{"compound": "WMoS4", "system": "two-dimensional crystal, uniaxially strained by +3.2% along a shortest lattice vector, transverse dimensions unchanged", "method": "PET-OMat-S+D3(BJ) (machine-learned potential)", "remark": "without LO-TO splitting", "highest zone-center phonon frequency [cm-1]": 447}
{"compound": "Mg2CdZnSe4", "space_group": "Pm, no. 6", "system": "under uniaxial strain of +1% in the [100] direction", "method": "DFT (PBE)", "remark": "without LO-TO splitting", "highest zone-center phonon frequency [cm-1]": 278}
{"compound": "Lu2O2S", "space_group": "P-3m1, no. 164", "method": "DFT (PBE)", "remark": "without LO-TO splitting", "highest zone-center phonon frequency [cm-1]": 480}
{"compound": "ScPb2SbO6", "space_group": "Fm-3m", "method": "MACE-MPA-0 (machine-learned potential)", "remark": "without LO-TO splitting", "highest zone-center phonon frequency [cm-1]": 747}
{"compound": "SnGeO2", "space_group": "P4/nmm, no. 129", "system": "biaxially strained by +4.5% in the (001) plane", "method": "r²SCAN+rVV10", "remark": "without LO-TO splitting", "highest zone-center phonon frequency [cm-1]": 510}
{"compound": "Sr2CaZr3O9", "space_group": "Cmmm, no. 65", "method": "SevenNet-0 (machine-learned potential)", "remark": "without LO-TO splitting", "highest zone-center phonon frequency [cm-1]": 816}
{"compound": "HfMoS4", "space_group": "P-6m2, no. 187", "method": "rev-vdW-DF2", "remark": "without LO-TO splitting", "highest zone-center phonon frequency [cm-1]": 425}
{"compound": "PbSi2C3", "space_group": "Imm2, no. 44", "system": "under uniaxial strain of +2.4% in the [010] direction", "method": "PET-MAD-S 1.6+D3(BJ) (machine-learned potential)", "remark": "without LO-TO splitting", "highest zone-center phonon frequency [cm-1]": 816}
{"compound": "GaAl2BN4", "space_group": "P3m1", "method": "DFT (PBEsol)", "remark": "without LO-TO splitting", "highest zone-center phonon frequency [cm-1]": 1095}
{"compound": "MgAl2TiO6", "space_group": "P4/mmm", "method": "MACE-MPA-0 (machine-learned potential)", "remark": "without LO-TO splitting", "highest zone-center phonon frequency [cm-1]": 856}
{"compound": "HfN", "space_group": "Fm-3m, no. 225", "system": "under an applied pressure of 9 GPa", "method": "AM05", "remark": "without LO-TO splitting", "highest zone-center phonon frequency [cm-1]": 525}
{"compound": "rock salt TiN", "space_group": "Fm-3m, no. 225", "system": "biaxially strained by +2.25% in the (001) plane", "method": "MEAM (force field)", "remark": "without LO-TO splitting", "highest zone-center phonon frequency [cm-1]": 520}
{"compound": "BaTe3", "space_group": "P-421m, no. 113", "system": "under uniaxial strain of +1.2% in the [100] direction", "method": "DFT (PBEsol)", "remark": "without LO-TO splitting", "highest zone-center phonon frequency [cm-1]": 145}
{"compound": "RuSi2", "space_group": "Fm-3m, no. 225", "system": "fixed CoSi2 cell", "method": "PET-OMat-S (machine-learned potential)", "remark": "without LO-TO splitting", "highest zone-center phonon frequency [cm-1]": 396}
{"compound": "MgZn3O4", "space_group": "Cm, no. 8", "system": "(100)-plane biaxial strain: +2.4%, cell clamped out of plane", "method": "MACE-MPA-0 (machine-learned potential)", "remark": "without LO-TO splitting", "highest zone-center phonon frequency [cm-1]": 473}
{"compound": "Ba2Zr2Co3O8", "space_group": "I4/mmm, no. 139", "method": "PET-OMat-S (machine-learned potential)", "remark": "without LO-TO splitting", "highest zone-center phonon frequency [cm-1]": 577}
{"compound": "MgLiSn", "space_group": "F-43m, no. 216", "method": "DFT (PBE)", "remark": "without LO-TO splitting", "highest zone-center phonon frequency [cm-1]": 372}
{"compound": "Pt4GeSi3", "space_group": "Pm", "method": "PET-OMat-S (machine-learned potential)", "remark": "without LO-TO splitting", "highest zone-center phonon frequency [cm-1]": 393}
{"compound": "InB3P4", "space_group": "R3m, no. 160", "method": "GFN1-xTB (tight binding)", "remark": "without LO-TO splitting", "highest zone-center phonon frequency [cm-1]": 781}
{"compound": "InGaPAs", "space_group": "Pmm2, no. 25", "system": "biaxially strained by +0.5% in the (100) plane", "method": "DFT (PBE)", "remark": "without LO-TO splitting", "highest zone-center phonon frequency [cm-1]": 303}
{"compound": "GeBi2Te4", "system": "two-dimensional crystal", "method": "DFT (PBEsol)", "remark": "without LO-TO splitting", "highest zone-center phonon frequency [cm-1]": 159}
{"compound": "Li2NbSbO6", "space_group": "R-3", "system": "on the lattice of Li2NbBiO6", "method": "DFT (PBE)", "remark": "without LO-TO splitting", "highest zone-center phonon frequency [cm-1]": 744}
{"compound": "Mg2SnSiAs4", "space_group": "C2, no. 5", "method": "MACE-MPA-0 (machine-learned potential)", "remark": "without LO-TO splitting", "highest zone-center phonon frequency [cm-1]": 364}
{"compound": "LaAlO3", "space_group": "I4/mcm, no. 140", "method": "DFT (PBEsol)", "remark": "without LO-TO splitting", "highest zone-center phonon frequency [cm-1]": 756}
{"compound": "LaNbC2", "space_group": "P4/mmm, no. 123", "system": "fixed ScNbC2 cell", "method": "DFT (PBE)", "remark": "without LO-TO splitting", "highest zone-center phonon frequency [cm-1]": 725}
{"compound": "CaTaCo5Ni5", "space_group": "Cmm2, no. 35", "method": "MACE-MPA-0 (machine-learned potential)", "remark": "without LO-TO splitting", "highest zone-center phonon frequency [cm-1]": 344}
{"compound": "NiPt3Al6", "space_group": "P3m1, no. 156", "method": "PET-OMat-S (machine-learned potential)", "remark": "without LO-TO splitting", "highest zone-center phonon frequency [cm-1]": 378}
{"compound": "Pb2ZrTiO6", "space_group": "P4/mmm, no. 123", "method": "SevenNet-l3i5 (machine-learned potential)", "remark": "without LO-TO splitting", "highest zone-center phonon frequency [cm-1]": 764}
{"compound": "GaAl2N3", "space_group": "P3m1, no. 156", "method": "DFT (PBE)", "remark": "without LO-TO splitting", "highest zone-center phonon frequency [cm-1]": 758}
{"compound": "PdF2", "space_group": "P42/mnm", "system": "on the lattice of NiF2", "method": "DFT (PBEsol)", "remark": "without LO-TO splitting", "highest zone-center phonon frequency [cm-1]": 669}
{"compound": "YInN2", "space_group": "R-3m, no. 166", "system": "fixed ScInN2 cell", "method": "DFT (PBEsol)", "remark": "without LO-TO splitting", "highest zone-center phonon frequency [cm-1]": 636}
{"compound": "Ti3Al", "space_group": "P63/mmc, no. 194", "system": "biaxially strained by -0.75% in the (0001) plane", "method": "MACE-MPA-0 (machine-learned potential)", "remark": "without LO-TO splitting", "highest zone-center phonon frequency [cm-1]": 269}